Relaxed structures from a DFT study of the reaction Si-O-H* + SiCl4 → Si-O-SiCl3* + HCl (next cycle's ligand exchange; following O-H* + SiCl4 → O-SiCl3* + HCl and then O-SiCl3* + H2O → O-SiCl2(OH)* + HCl and then O-SiCl2(OH)* + H2O → O-SiCl(OH)2* + HCl and then O-SiCl(OH)2* + H2O → O-Si(OH)3* + HCl; the grafted Si is bonded to one O of the surface) on α-cristobalite SiO2(101) with 4.9 single silanols per nm²

They can include metastable forms, forms that only their symmetry keeps from distorting, and reference structures, such as a clean host or a free molecule. Many lattices were held, and may come from another functional. Learned potentials proposed many of the starting structures, and made any amorphous part.

A slab (4 Cl, 18 H, 67 O and 34 Si atoms), relaxed in r2SCAN+rVV10 with the first 40 atoms held:
123
Lattice="12.8567 0 0 -2.0524 12.6918 0 0 0 27.5" pbc="T T F"
H 7.08 2.814 6
H 3.353 5.987 6
H -0.375 9.16 6
H 8.755 12.333 6
H 1.73 0.184 6.474
H 10.859 3.357 6.474
H 7.132 6.53 6.474
H 3.405 9.703 6.474
O 5.86 1.102 7.332
O 2.133 4.275 7.332
O 11.262 7.448 7.332
O 7.535 10.621 7.332
Si 6.589 2.542 7.355
Si 2.862 5.715 7.355
Si -0.866 8.888 7.355
Si 8.264 12.061 7.355
Si 2.254 0.294 7.843
O 9.266 0.518 7.774
Si 11.383 3.467 7.843
O 5.539 3.691 7.774
Si 7.656 6.64 7.843
O 1.812 6.864 7.774
Si 3.929 9.813 7.843
O 10.942 10.037 7.774
O 0 2.816 7.898
O 9.129 5.989 7.898
O 5.402 9.162 7.898
O 1.675 12.335 7.898
Si 5.232 0.017 8.345
O 2.383 1.84 8.29
Si 1.505 3.19 8.345
O 11.512 5.013 8.29
Si 10.634 6.363 8.345
O 7.785 8.186 8.29
Si 6.907 9.536 8.345
O 4.058 11.358 8.29
O 7.806 2.577 8.414
O 4.078 5.75 8.414
O 0.351 8.923 8.414
O 9.48 12.096 8.414
Si 5.383 4.897 8.845
Si 9.103 1.717 8.852
O 10.41 2.669 8.868
O 6.683 5.852 8.865
Si 1.65 8.065 8.858
O 2.953 9.022 8.866
Si 10.773 11.236 8.852
O -0.773 12.186 8.87
O 5.244 0.631 9.845
O 1.532 3.787 9.847
O 10.679 7.007 9.821
O 6.954 10.195 9.813
O 8.867 1.139 10.34
O 5.22 4.329 10.347
O 10.512 10.658 10.336
O 1.469 7.498 10.362
O 9.326 5.25 11.212
O 5.498 8.495 11.169
Si 6.293 9.903 11.247
Si 4.627 0.362 11.311
O 0.145 2.086 11.306
Si 0.903 3.514 11.309
Si 10.045 6.701 11.268
O 1.769 11.649 11.277
O 8.972 7.854 11.624
O 5.265 11.089 11.613
O 3.625 1.574 11.703
O -0.12 4.71 11.664
Si 9.418 1.287 11.855
Si 5.757 4.567 11.856
Si 1.959 7.672 11.9
O -0.339 10.141 11.944
Si 11.039 10.786 11.859
O 10.882 0.623 11.966
O 7.214 3.927 12.091
O 3.45 7.087 12.105
O 5.862 6.128 12.246
O 9.565 2.839 12.279
Si 4.993 7.485 12.338
O 2.04 9.232 12.328
Si 1.159 10.582 12.335
O -1.675 12.328 12.323
O 5.797 0.363 12.427
Si 12.397 1.022 12.376
O 2.09 3.553 12.417
Si 8.772 4.242 12.363
O 11.213 6.743 12.384
O 7.452 9.888 12.372
O 8.392 0.51 12.836
Si 3.465 2.785 12.754
O 4.699 3.81 12.814
Si -0.344 5.865 12.783
O 0.946 6.84 12.846
Si 8.746 8.995 12.754
O 10.039 9.965 12.831
Si 5.074 12.201 12.774
O 12.525 1.74 13.817
O 8.983 4.945 13.817
O 5.212 8.218 13.78
O 1.206 11.298 13.777
H 9.876 4.886 14.189
O -0.726 5.197 14.214
H 6.101 8.137 14.159
O 8.356 8.296 14.17
H 5.033 10.51 14.233
O 4.831 11.457 14.206
O 3.397 2.132 14.261
H 8.719 7.421 14.354
H -0.261 4.401 14.499
H 12.461 1.2 14.625
H 2.9 1.005 14.92
H 3.723 2.624 15.042
Si 1.173 11.407 15.383
H 3.413 11.532 15.416
O 2.524 0.272 15.585
O 2.645 11.381 15.995
O 0.212 10.381 16.14
H -0.703 10.662 16.292
Cl 10.74 12.533 16.424
Cl 0.671 2.788 16.743
Si 1.767 1.046 16.98
Cl 3.623 2.204 17.242
Cl 1.958 0.08 18.76

A slab (4 Cl, 18 H, 67 O and 34 Si atoms), relaxed in r2SCAN+rVV10 with the first 40 atoms held:
123
Lattice="12.8567 0 0 -2.0524 12.6918 0 0 0 27.5" pbc="T T F"
H 7.08 2.814 6
H 3.353 5.987 6
H -0.375 9.16 6
H 8.755 12.333 6
H 1.73 0.184 6.474
H 10.859 3.357 6.474
H 7.132 6.53 6.474
H 3.405 9.703 6.474
O 5.86 1.102 7.332
O 2.133 4.275 7.332
O 11.262 7.448 7.332
O 7.535 10.621 7.332
Si 6.589 2.542 7.355
Si 2.862 5.715 7.355
Si -0.866 8.888 7.355
Si 8.264 12.061 7.355
Si 2.254 0.294 7.843
O 9.266 0.518 7.774
Si 11.383 3.467 7.843
O 5.539 3.691 7.774
Si 7.656 6.64 7.843
O 1.812 6.864 7.774
Si 3.929 9.813 7.843
O 10.942 10.037 7.774
O 0 2.816 7.898
O 9.129 5.989 7.898
O 5.402 9.162 7.898
O 1.675 12.335 7.898
Si 5.232 0.017 8.345
O 2.383 1.84 8.29
Si 1.505 3.19 8.345
O 11.512 5.013 8.29
Si 10.634 6.363 8.345
O 7.785 8.186 8.29
Si 6.907 9.536 8.345
O 4.058 11.358 8.29
O 7.806 2.577 8.414
O 4.078 5.75 8.414
O 0.351 8.923 8.414
O 9.48 12.096 8.414
Si 5.381 4.896 8.848
Si 9.101 1.718 8.852
O 10.411 2.667 8.867
O 6.683 5.85 8.864
Si 1.65 8.065 8.855
O 2.953 9.02 8.865
Si 10.774 11.238 8.851
O -0.774 12.187 8.87
O 5.248 0.643 9.837
O 1.546 3.782 9.849
O 10.682 6.998 9.825
O 6.955 10.186 9.817
O 8.866 1.15 10.344
O 5.201 4.334 10.348
O 10.52 10.668 10.342
O 1.458 7.493 10.355
O 9.326 5.231 11.212
O 5.523 8.464 11.174
O 1.764 11.64 11.22
Si 4.62 0.358 11.297
O 0.142 2.08 11.287
Si 0.918 3.504 11.308
Si 10.047 6.68 11.269
Si 6.3 9.884 11.254
O 8.98 7.839 11.627
O 5.263 11.059 11.623
O 3.61 1.555 11.699
O -0.108 4.703 11.653
Si 9.393 1.286 11.867
Si 5.726 4.537 11.866
Si 1.957 7.67 11.888
Si 11.04 10.794 11.866
O 10.865 0.628 11.982
O -0.337 10.16 11.973
O 7.197 3.911 12.062
O 3.445 7.079 12.083
O 9.542 2.832 12.319
O 5.841 6.096 12.279
Si 4.987 7.463 12.338
O 2.044 9.231 12.307
Si 1.181 10.594 12.308
O -1.696 12.335 12.348
O 5.786 0.326 12.413
Si 12.382 1.034 12.356
O 2.072 3.51 12.443
Si 8.743 4.236 12.363
O 11.213 6.723 12.389
O 7.466 9.871 12.375
O 8.384 0.481 12.837
Si 3.446 2.731 12.805
O 4.681 3.763 12.812
Si -0.334 5.853 12.774
O 0.941 6.847 12.84
Si 8.758 8.978 12.757
O 10.047 9.961 12.839
Si 5.061 12.176 12.785
O 1.276 11.337 13.734
O 12.512 1.785 13.797
O 8.932 4.976 13.805
O 5.176 8.216 13.776
H 9.802 4.877 14.218
O -0.683 5.166 14.207
H 6.049 8.131 14.185
O 8.412 8.275 14.183
H 4.946 10.444 14.174
O 4.846 11.407 14.208
O 3.439 2.162 14.323
H 8.682 7.354 14.291
H -0.259 4.321 14.401
H 12.22 1.297 14.576
H 2.883 1.422 14.609
H 5.133 2.061 15.029
Si 1.221 11.256 15.347
Cl 6.365 1.917 15.426
H 3.444 11.544 15.483
H -0.457 9.777 15.61
O 0.347 12.613 15.759
O 0.442 9.95 15.9
O 2.667 11.303 16.018
Cl 10.306 12.081 16.2
Si 1.253 0.238 16.843
Cl 0.99 2.239 16.928
Cl -0.348 12.203 18.662

A slab (4 Cl, 18 H, 67 O and 34 Si atoms), relaxed in r2SCAN+rVV10 with the first 40 atoms held:
123
Lattice="12.8567 0 0 -2.0524 12.6918 0 0 0 27.5" pbc="T T F"
H 7.08 2.814 6
H 3.353 5.987 6
H -0.375 9.16 6
H 8.755 12.333 6
H 1.73 0.184 6.474
H 10.859 3.357 6.474
H 7.132 6.53 6.474
H 3.405 9.703 6.474
O 5.86 1.102 7.332
O 2.133 4.275 7.332
O 11.262 7.448 7.332
O 7.535 10.621 7.332
Si 6.589 2.542 7.355
Si 2.862 5.715 7.355
Si -0.866 8.888 7.355
Si 8.264 12.061 7.355
Si 2.254 0.294 7.843
O 9.266 0.518 7.774
Si 11.383 3.467 7.843
O 5.539 3.691 7.774
Si 7.656 6.64 7.843
O 1.812 6.864 7.774
Si 3.929 9.813 7.843
O 10.942 10.037 7.774
O 0 2.816 7.898
O 9.129 5.989 7.898
O 5.402 9.162 7.898
O 1.675 12.335 7.898
Si 5.232 0.017 8.345
O 2.383 1.84 8.29
Si 1.505 3.19 8.345
O 11.512 5.013 8.29
Si 10.634 6.363 8.345
O 7.785 8.186 8.29
Si 6.907 9.536 8.345
O 4.058 11.358 8.29
O 7.806 2.577 8.414
O 4.078 5.75 8.414
O 0.351 8.923 8.414
O 9.48 12.096 8.414
Si 5.383 4.897 8.846
Si 10.772 11.237 8.849
Si 9.102 1.717 8.852
O 10.409 2.669 8.868
O 6.683 5.853 8.865
Si 1.651 8.065 8.857
O 2.953 9.022 8.866
O -0.773 12.186 8.87
O 5.249 0.64 9.84
O 1.538 3.79 9.845
O 10.673 7.004 9.824
O 6.953 10.192 9.815
O 8.867 1.133 10.338
O 5.221 4.328 10.348
O 10.506 10.659 10.332
O 1.471 7.497 10.361
O 9.325 5.248 11.222
O 5.512 8.485 11.176
Si 4.633 0.359 11.304
O 0.144 2.086 11.289
Si 0.905 3.512 11.304
Si 10.046 6.698 11.275
Si 6.3 9.897 11.253
O 1.785 11.64 11.251
O 8.979 7.852 11.646
O 5.265 11.076 11.627
O 3.619 1.56 11.703
O -0.117 4.708 11.66
Si 11.048 10.792 11.848
Si 9.418 1.277 11.854
Si 5.757 4.557 11.86
Si 1.964 7.669 11.898
O -0.332 10.143 11.915
O 10.884 0.615 11.962
O 7.215 3.917 12.092
O 3.456 7.086 12.104
O 9.567 2.83 12.273
O 5.862 6.115 12.257
Si 4.999 7.477 12.344
O 2.042 9.229 12.327
Si 1.165 10.582 12.31
O -1.664 12.334 12.31
O 5.801 0.363 12.42
Si 12.399 1.024 12.362
O 2.089 3.542 12.416
Si 8.774 4.232 12.368
O 11.219 6.739 12.387
O 7.463 9.888 12.374
O 8.394 0.499 12.837
Si 3.462 2.771 12.755
O 4.7 3.792 12.814
Si -0.338 5.859 12.782
O 0.953 6.833 12.843
Si 8.761 9.006 12.764
O 10.056 9.974 12.831
Si 5.071 12.196 12.78
O 1.201 11.318 13.743
O 12.529 1.751 13.799
O 8.988 4.922 13.825
O 5.216 8.209 13.786
H 9.882 4.863 14.194
O -0.714 5.188 14.213
H 6.101 8.125 14.17
O 8.385 8.341 14.2
O 4.809 11.465 14.216
O 3.386 2.113 14.26
H 5.025 10.522 14.253
H 8.812 7.511 14.439
H -0.254 4.384 14.486
H 12.439 1.211 14.607
H 2.858 0.987 14.911
H 3.705 2.603 15.045
Si 1.104 11.384 15.348
H 3.336 11.498 15.453
O 2.463 0.25 15.558
O 0.108 10.346 16.041
O 2.556 11.324 16.008
H -0.815 10.62 16.157
Cl 10.66 12.519 16.348
Cl 0.612 2.761 16.753
Si 1.694 1.007 16.958
Cl 3.555 2.143 17.258
Cl -0.195 12.685 18.713

A slab (4 Cl, 18 H, 67 O and 34 Si atoms), relaxed in r2SCAN+rVV10 with the first 40 atoms held:
123
Lattice="12.8567 0 0 -2.0524 12.6918 0 0 0 27.5" pbc="T T F"
H 7.08 2.814 6
H 3.353 5.987 6
H -0.375 9.16 6
H 8.755 12.333 6
H 1.73 0.184 6.474
H 10.859 3.357 6.474
H 7.132 6.53 6.474
H 3.405 9.703 6.474
O 5.86 1.102 7.332
O 2.133 4.275 7.332
O 11.262 7.448 7.332
O 7.535 10.621 7.332
Si 6.589 2.542 7.355
Si 2.862 5.715 7.355
Si -0.866 8.888 7.355
Si 8.264 12.061 7.355
Si 2.254 0.294 7.843
O 9.266 0.518 7.774
Si 11.383 3.467 7.843
O 5.539 3.691 7.774
Si 7.656 6.64 7.843
O 1.812 6.864 7.774
Si 3.929 9.813 7.843
O 10.942 10.037 7.774
O 0 2.816 7.898
O 9.129 5.989 7.898
O 5.402 9.162 7.898
O 1.675 12.335 7.898
Si 5.232 0.017 8.345
O 2.383 1.84 8.29
Si 1.505 3.19 8.345
O 11.512 5.013 8.29
Si 10.634 6.363 8.345
O 7.785 8.186 8.29
Si 6.907 9.536 8.345
O 4.058 11.358 8.29
O 7.806 2.577 8.414
O 4.078 5.75 8.414
O 0.351 8.923 8.414
O 9.48 12.096 8.414
Si 9.102 1.719 8.849
Si 5.382 4.896 8.847
O 10.411 2.668 8.869
O 6.683 5.851 8.865
Si 1.65 8.065 8.858
O 2.953 9.021 8.866
Si 10.775 11.237 8.851
O -0.774 12.189 8.868
O 1.536 3.8 9.841
O 10.677 7.007 9.822
O 6.964 10.187 9.815
O 5.23 0.622 9.851
O 8.853 1.146 10.337
O 5.214 4.329 10.349
O 10.538 10.651 10.335
O 1.465 7.498 10.362
O 9.322 5.247 11.209
O 5.498 8.482 11.164
Si 6.294 9.891 11.244
Si 4.63 0.355 11.328
O 0.171 2.09 11.294
Si 0.913 3.527 11.304
Si 10.038 6.699 11.266
O 1.77 11.644 11.315
O 8.963 7.849 11.626
O 5.267 11.082 11.594
O 3.632 1.56 11.742
O -0.125 4.711 11.66
Si 9.408 1.293 11.849
O 10.874 0.63 11.944
Si 5.744 4.554 11.864
Si 1.957 7.67 11.899
Si 11.047 10.802 11.864
O -0.336 10.16 12.002
O 7.207 3.92 12.087
O 3.446 7.077 12.1
Si 12.384 1.039 12.349
O 9.558 2.841 12.286
O 5.854 6.115 12.257
Si 4.988 7.475 12.333
O 2.043 9.224 12.337
O -1.68 12.355 12.292
O 5.814 0.354 12.429
O 2.096 3.573 12.412
Si 8.762 4.244 12.362
O 11.206 6.742 12.383
O 7.441 9.876 12.379
Si 1.172 10.581 12.383
O 8.403 0.502 12.836
Si 3.449 2.772 12.786
O 4.693 3.793 12.823
Si -0.349 5.865 12.777
O 0.942 6.839 12.845
Si 8.746 8.995 12.752
O 10.029 9.974 12.809
Si 5.09 12.188 12.761
O 12.474 1.785 13.787
O 8.967 4.955 13.813
O 5.2 8.219 13.773
O 1.258 11.258 13.838
H 9.864 4.917 14.179
O -0.73 5.204 14.213
H 6.089 8.146 14.153
O 8.383 8.305 14.18
H 5.014 10.467 14.188
O 4.885 11.428 14.19
O 3.314 2.138 14.292
H 8.735 7.424 14.353
H 11.923 1.497 14.533
H -0.258 4.417 14.509
H 3.114 2.771 14.999
H 2.705 0.924 15.15
H 3.575 11.802 15.312
Si 1.347 11.487 15.434
Cl 10.871 11.454 15.448
O 2.395 0.152 15.715
O 2.801 11.954 15.887
H -0.118 10.056 16.285
O 0.825 10.254 16.315
Si 0.745 0.444 16.572
Cl 1.333 2.508 16.562
Cl 11.558 1.074 16.784
Cl -0.8 12.433 18.409

A slab (4 Cl, 18 H, 67 O and 34 Si atoms), relaxed in r2SCAN+rVV10 with the first 40 atoms held:
123
Lattice="12.8567 0 0 -2.0524 12.6918 0 0 0 27.5" pbc="T T F"
H 7.08 2.814 6
H 3.353 5.987 6
H -0.375 9.16 6
H 8.755 12.333 6
H 1.73 0.184 6.474
H 10.859 3.357 6.474
H 7.132 6.53 6.474
H 3.405 9.703 6.474
O 5.86 1.102 7.332
O 2.133 4.275 7.332
O 11.262 7.448 7.332
O 7.535 10.621 7.332
Si 6.589 2.542 7.355
Si 2.862 5.715 7.355
Si -0.866 8.888 7.355
Si 8.264 12.061 7.355
Si 2.254 0.294 7.843
O 9.266 0.518 7.774
Si 11.383 3.467 7.843
O 5.539 3.691 7.774
Si 7.656 6.64 7.843
O 1.812 6.864 7.774
Si 3.929 9.813 7.843
O 10.942 10.037 7.774
O 0 2.816 7.898
O 9.129 5.989 7.898
O 5.402 9.162 7.898
O 1.675 12.335 7.898
Si 5.232 0.017 8.345
O 2.383 1.84 8.29
Si 1.505 3.19 8.345
O 11.512 5.013 8.29
Si 10.634 6.363 8.345
O 7.785 8.186 8.29
Si 6.907 9.536 8.345
O 4.058 11.358 8.29
O 7.806 2.577 8.414
O 4.078 5.75 8.414
O 0.351 8.923 8.414
O 9.48 12.096 8.414
Si 5.383 4.897 8.847
Si 10.773 11.237 8.847
Si 9.105 1.718 8.852
O 10.41 2.671 8.867
O 6.682 5.853 8.864
Si 1.65 8.063 8.855
O 2.951 9.023 8.866
O -0.774 12.187 8.87
O 5.219 0.621 9.847
O 1.545 3.797 9.842
O 10.686 7.017 9.817
O 6.938 10.199 9.816
O 8.892 1.145 10.348
O 5.228 4.325 10.347
O 1.472 7.47 10.348
O 10.51 10.647 10.326
O 9.328 5.266 11.204
O 5.493 8.516 11.193
Si 4.63 0.415 11.337
O 0.163 2.112 11.309
Si 0.923 3.542 11.307
Si 10.048 6.715 11.261
Si 6.294 9.92 11.263
O 1.776 11.704 11.41
O -0.117 4.733 11.641
O 8.976 7.869 11.616
O 3.648 1.64 11.719
O 5.277 11.109 11.659
Si 11.068 10.78 11.836
Si 9.453 1.311 11.859
Si 5.763 4.567 11.857
Si 1.976 7.664 11.877
O -0.316 10.129 11.903
O 10.92 0.657 11.986
O 7.226 3.928 12.089
O 3.459 7.06 12.089
O 5.887 6.134 12.222
O 9.592 2.866 12.277
Si 4.995 7.476 12.338
O 2.079 9.228 12.261
O -1.637 12.326 12.282
O 5.849 0.457 12.402
Si 12.449 1.024 12.368
O 2.09 3.604 12.429
Si 8.779 4.258 12.356
O 11.213 6.76 12.381
O 7.469 9.902 12.375
Si 1.168 10.555 12.379
Si 8.765 9.01 12.746
Si 3.454 2.825 12.812
O 4.715 3.829 12.829
Si -0.336 5.884 12.761
O 0.95 6.86 12.839
O 10.061 9.978 12.821
Si 5.093 12.261 12.779
O 8.438 0.533 12.851
O -0.244 1.678 13.845
O 8.995 4.967 13.81
O 5.192 8.181 13.797
O 1.158 11.051 13.897
H 9.898 4.925 14.16
O -0.712 5.197 14.191
H 6.088 8.136 14.161
O 8.405 8.313 14.173
O 4.792 11.599 14.242
O 3.263 2.26 14.321
H 8.744 7.422 14.324
H 4.904 10.643 14.319
H -0.257 4.379 14.421
H 0.066 1.074 14.535
H 3.981 1.72 14.71
H 2.118 1.098 14.986
H 3.226 12.345 15.154
O 1.84 0.223 15.331
Si 1.028 11.856 15.291
O 4.446 0.06 15.454
Cl 9.505 11.526 15.612
O 0.801 10.728 16.427
Cl 12.077 1.701 17.202
H 0.31 10.995 17.209
Si 9.588 12.431 17.414
Cl 7.811 12.237 18.35
Cl -1.837 11.552 18.559

A slab (4 Cl, 18 H, 67 O and 34 Si atoms), relaxed in r2SCAN+rVV10 with the first 40 atoms held:
123
Lattice="12.8567 0 0 -2.0524 12.6918 0 0 0 27.5" pbc="T T F"
H 7.08 2.814 6
H 3.353 5.987 6
H -0.375 9.16 6
H 8.755 12.333 6
H 1.73 0.184 6.474
H 10.859 3.357 6.474
H 7.132 6.53 6.474
H 3.405 9.703 6.474
O 5.86 1.102 7.332
O 2.133 4.275 7.332
O 11.262 7.448 7.332
O 7.535 10.621 7.332
Si 6.589 2.542 7.355
Si 2.862 5.715 7.355
Si -0.866 8.888 7.355
Si 8.264 12.061 7.355
Si 2.254 0.294 7.843
O 9.266 0.518 7.774
Si 11.383 3.467 7.843
O 5.539 3.691 7.774
Si 7.656 6.64 7.843
O 1.812 6.864 7.774
Si 3.929 9.813 7.843
O 10.942 10.037 7.774
O 0 2.816 7.898
O 9.129 5.989 7.898
O 5.402 9.162 7.898
O 1.675 12.335 7.898
Si 5.232 0.017 8.345
O 2.383 1.84 8.29
Si 1.505 3.19 8.345
O 11.512 5.013 8.29
Si 10.634 6.363 8.345
O 7.785 8.186 8.29
Si 6.907 9.536 8.345
O 4.058 11.358 8.29
O 7.806 2.577 8.414
O 4.078 5.75 8.414
O 0.351 8.923 8.414
O 9.48 12.096 8.414
Si 5.384 4.897 8.845
Si 10.773 11.236 8.848
Si 9.105 1.718 8.852
O 10.41 2.671 8.867
O 6.681 5.855 8.863
Si 1.651 8.064 8.858
O 2.951 9.025 8.866
O -0.773 12.187 8.871
O 1.551 3.792 9.842
O 10.682 7.029 9.81
O 6.94 10.207 9.813
O 5.197 0.613 9.852
O 8.894 1.146 10.348
O 5.236 4.319 10.343
O 10.512 10.642 10.325
O 1.486 7.477 10.357
O 9.319 5.292 11.203
O 5.474 8.552 11.192
Si 0.921 3.567 11.308
Si 10.04 6.74 11.254
Si 6.291 9.946 11.26
Si 4.627 0.446 11.355
O 0.167 2.139 11.356
O 1.775 11.739 11.495
O -0.116 4.772 11.595
O 8.975 7.899 11.607
O 5.285 11.146 11.649
O 3.655 1.682 11.73
Si 5.776 4.587 11.847
Si 11.073 10.786 11.833
Si 9.466 1.327 11.854
Si 1.983 7.672 11.89
O -0.312 10.132 11.905
O 10.93 0.67 11.978
O 7.232 3.941 12.096
O 3.468 7.077 12.116
O 5.907 6.161 12.18
O 9.604 2.885 12.255
Si 5.009 7.494 12.334
O 2.08 9.239 12.274
O -1.62 12.336 12.257
O 5.87 0.511 12.391
Si 12.454 1.024 12.388
O 2.09 3.655 12.428
Si 8.787 4.274 12.355
O 11.212 6.791 12.367
O 7.464 9.922 12.375
Si 1.16 10.557 12.417
Si -0.347 5.9 12.736
Si 8.764 9.035 12.743
Si 3.454 2.88 12.812
O 4.717 3.88 12.83
O 0.953 6.859 12.843
O 10.061 10 12.827
Si 5.101 12.299 12.768
O 8.455 0.556 12.856
O 9.015 4.973 13.809
O 5.246 8.18 13.796
O 12.592 1.603 13.897
O 1.109 10.994 13.959
H 9.923 4.927 14.149
O -0.766 5.181 14.135
H 6.155 8.138 14.132
O 8.397 8.329 14.166
O 4.771 11.637 14.227
O 3.265 2.333 14.329
H 8.762 7.45 14.328
H 4.953 10.696 14.341
H 0.173 1.01 14.529
H -0.22 4.463 14.472
H 3.991 1.791 14.702
H 2.162 1.159 14.949
H 3.255 12.4 15.076
O 4.473 0.136 15.346
O 1.871 0.284 15.287
Si 1.057 11.918 15.28
Cl 2.67 8.185 15.641
Cl -0.66 8.13 15.674
O 0.903 10.874 16.509
Si 1.026 7.583 16.643
Cl 1.104 5.558 16.808
H 0.759 11.232 17.388
Cl 1.019 8.329 18.527

A slab (4 Cl, 18 H, 67 O and 34 Si atoms), relaxed in r2SCAN+rVV10 with the first 40 atoms held:
123
Lattice="12.8567 0 0 -2.0524 12.6918 0 0 0 27.5" pbc="T T F"
H 7.08 2.814 6
H 3.353 5.987 6
H -0.375 9.16 6
H 8.755 12.333 6
H 1.73 0.184 6.474
H 10.859 3.357 6.474
H 7.132 6.53 6.474
H 3.405 9.703 6.474
O 5.86 1.102 7.332
O 2.133 4.275 7.332
O 11.262 7.448 7.332
O 7.535 10.621 7.332
Si 6.589 2.542 7.355
Si 2.862 5.715 7.355
Si -0.866 8.888 7.355
Si 8.264 12.061 7.355
Si 2.254 0.294 7.843
O 9.266 0.518 7.774
Si 11.383 3.467 7.843
O 5.539 3.691 7.774
Si 7.656 6.64 7.843
O 1.812 6.864 7.774
Si 3.929 9.813 7.843
O 10.942 10.037 7.774
O 0 2.816 7.898
O 9.129 5.989 7.898
O 5.402 9.162 7.898
O 1.675 12.335 7.898
Si 5.232 0.017 8.345
O 2.383 1.84 8.29
Si 1.505 3.19 8.345
O 11.512 5.013 8.29
Si 10.634 6.363 8.345
O 7.785 8.186 8.29
Si 6.907 9.536 8.345
O 4.058 11.358 8.29
O 7.806 2.577 8.414
O 4.078 5.75 8.414
O 0.351 8.923 8.414
O 9.48 12.096 8.414
Si 5.383 4.897 8.846
Si 10.774 11.236 8.848
Si 9.105 1.719 8.853
O 10.411 2.671 8.867
O 6.682 5.854 8.863
Si 1.65 8.064 8.854
O 2.951 9.024 8.866
O -0.774 12.188 8.87
O 5.204 0.617 9.85
O 1.541 3.793 9.843
O 10.695 7.022 9.813
O 6.938 10.2 9.816
O 5.228 4.325 10.345
O 1.475 7.469 10.347
O 10.52 10.639 10.324
O 8.897 1.154 10.351
O 9.325 5.282 11.198
O 5.471 8.541 11.197
Si 4.627 0.441 11.348
Si 0.927 3.561 11.316
Si 10.048 6.729 11.254
Si 6.288 9.935 11.263
O 0.17 2.134 11.363
O 1.764 11.737 11.464
O -0.111 4.76 11.631
O 8.981 7.89 11.594
O 3.657 1.676 11.726
O 5.284 11.136 11.652
Si 11.071 10.782 11.836
Si 9.463 1.328 11.861
Si 5.77 4.583 11.85
Si 1.979 7.674 11.874
O -0.315 10.126 11.924
O 10.929 0.674 11.988
O 7.229 3.939 12.082
O 3.458 7.063 12.096
O 5.899 6.155 12.198
O 2.088 9.24 12.248
O 9.6 2.885 12.274
Si 4.994 7.486 12.336
O -1.623 12.332 12.261
O 5.863 0.491 12.393
Si 12.455 1.021 12.395
O 2.1 3.648 12.429
Si 8.781 4.273 12.351
O 11.209 6.771 12.379
O 7.459 9.906 12.378
Si 1.168 10.559 12.403
Si 8.763 9.019 12.736
Si 3.459 2.864 12.818
O 4.722 3.865 12.836
Si -0.337 5.901 12.758
O 0.944 6.887 12.843
O 10.049 9.999 12.821
Si 5.1 12.288 12.773
O 8.448 0.554 12.854
O 8.984 4.993 13.801
O 5.193 8.175 13.802
O -0.258 1.601 13.903
O 1.155 10.99 13.945
H 9.88 4.955 14.169
O -0.708 5.211 14.188
H 6.093 8.141 14.158
O 8.413 8.292 14.151
O 4.79 11.628 14.235
O 3.263 2.311 14.328
H 8.7 7.375 14.26
H 4.92 10.677 14.33
H -0.231 4.413 14.44
H 0.161 0.998 14.539
H 3.982 1.76 14.707
H 2.156 1.104 14.953
H 3.277 12.423 15.116
Cl -0.923 8.507 15.215
O 1.881 0.222 15.282
Si 1.096 11.892 15.294
O 4.482 0.149 15.356
H 0.75 9.997 16.415
O 1.029 10.903 16.57
Cl 9.634 6.779 16.831
Si 10.736 8.478 16.855
Cl 9.548 10.103 16.853
Cl -0.952 8.487 18.501
